Simulation summary

Formula	Space group	Functional	Remark	top zone-centre optical mode [cm-1]
NiCu4Al2	R3m	MACE-MPA-0 (machine-learned potential)	without LO-TO splitting	312
SrIr2CuGa4	R-3m	PBEsol	without LO-TO splitting	211